With WC, we obtain for hexagonal Y2SnC(10-10) (P63/mmc, No. 194) (6.2 Å film) a workfunction of 2.80 eV.
Calculations on tetragonal Zr4CoAg(101) (P4/mcc, No. 124) (8.3 Å film) with GAM yield a workfunction of 3.36 eV.
With GGA-PBEsol, we obtain for the (110) surface of MoPd2 (Cmcm) (8.3 Å film) a workfunction of 4.23 eV.
Calculations on tetragonal SrRhGa3(100) (I4mm, No. 107) (8.7 Å film) with WC yield a workfunction of 3.38 eV.
Calculations on a (100)-oriented slab of Fe2O3 (iron(III) oxide) (about 10 Å thick) with GGA-PBEsol yield a workfunction of 4.61 eV.
With r²SCAN, we obtain for orthorhombic Y2Co2Ga(100) (Cmmm, No. 65) (7.4 Å film) (remark: doubtful) a workfunction of 3.41 eV.
Calculations on tetragonal ZrVGe(001) (I4/mmm, No. 139) (14.4 Å film) with vdW-DF-C09 yield a workfunction of 2.69 eV.
Calculations on tetragonal SrNi2Si2N(100) (I4/mmm, No. 139) (3.8 Å film) with r²SCAN yield a workfunction of 3.67 eV.
With GGA-PBEsol, we obtain for rhombohedral IrCo3Ni(11-20) (R3m, No. 160) (6.4 Å film) a workfunction of 4.63 eV.
Calculations on a (100)-oriented slab of Ni5Ge (about 11 Å thick, with Pt for the outermost Ni) with HSE06 (remark: doubtful) yield a workfunction of 5.03 eV.
Calculations on the (110) surface of Li2CdSb (Fm-3m) (4.7 Å film) with MS-PBEl yield a workfunction of 3.48 eV.
With r2SCAN+D4, we obtain for hexagonal Mg2Ga(0001) (P63/mmc, No. 194) (14.4 Å film) a workfunction of 3.86 eV.
Calculations on a (110)-oriented slab of TiTa2Ru4Al (about 9 Å thick, with Ga for the outermost Al) with SOGGA yield a workfunction of 4.55 eV.
With r²SCAN, we obtain for orthorhombic BaCo2Ga5(010) (Immm, No. 71) (10.3 Å film) a workfunction of 3.83 eV.
Calculations on tetragonal SmCuSb2(100) (P4/nmm, No. 129) (4.3 Å film) with r²SCAN yield a workfunction of 3.91 eV.
With r²SCAN, we obtain for hexagonal VNbCSn(11-20) (P-6m2, No. 187) (6.3 Å film) a workfunction of 3.95 eV.
Calculations on the (010) surface of PtNiCu6 (C2/m) (7.3 Å film) with r²SCAN yield a workfunction of 4.79 eV.
With vdW-DF-C09, we obtain for a (010) slab of monoclinic Ag3O4 (silver(II,III) oxide) (P21/c, No. 14) (9.2 Å film) a workfunction of 6.26 eV.
Calculations on a (110)-oriented slab of VMnAl2 (about 12 Å thick, with Ga for the outermost Al) with r²SCAN (remark: doubtful) yield a workfunction of 4.34 eV.
Calculations on tetragonal Y4Au3Zn(110) (P4/mmm, No. 123) (7.5 Å film) with r²SCAN yield a workfunction of 3.40 eV.
Calculations on cubic FeRhPdZn(110) (F-43m, No. 216) (6.3 Å film) with r²SCAN yield a workfunction of 4.65 eV.
Calculations on the (100) surface of HfNb2Si2 (P4/mbm) (13.6 Å film) with HISS+SOC yield a workfunction of 4.07 eV.
Calculations on a (110)-oriented slab of LaAlGe (lanthanum aluminum germanide) (about 8 Å thick, with Ga for the outermost Al) with vdW-DF-cx yield a workfunction of 3.33 eV.
With HSE06, we obtain for a (010) slab of orthorhombic IrB (iridium monoboride) (Pnma, No. 62) (5.7 Å film) a workfunction of 5.24 eV.
With HSE06, we obtain for tetragonal Co2PdNi(100) (I-4m2, No. 119) (7.3 Å film) (remark: doubtful: the cells may be in different spin or electronic states, so their differences needn't come from the stated change) a workfunction of 4.27 eV.
Calculations on tetragonal VW3Cr4(110) (P4/mmm, No. 123) (6.3 Å film) with r2SCAN+rVV10 yield a workfunction of 5.02 eV.
With HISS, we obtain for the (100) surface of TiCo (Pnma) (13.0 Å film) a workfunction of 3.46 eV.
With HSE03, we obtain for monoclinic MnZrS3(100) (P21/m, No. 11) (13.9 Å film) (remark: doubtful: this k-mesh is coarse for a metal) a workfunction of 5.28 eV.
Calculations on tetragonal MoNiAu2(110) (P4mm, No. 99) (7.8 Å film) with r²SCAN yield a workfunction of 4.76 eV.
With r²SCAN, we obtain for the (001) surface of ScHfAg (Pnma) (12.0 Å film) a workfunction of 3.77 eV.
With HSE06, we obtain for the (100) surface of FePt4Ni3 (I4/mmm) (3.8 Å film) a workfunction of 5.00 eV.
With HSE06, we obtain for orthorhombic TiNi2CuAl2(010) (Amm2, No. 38) (6.3 Å film) a workfunction of 4.53 eV.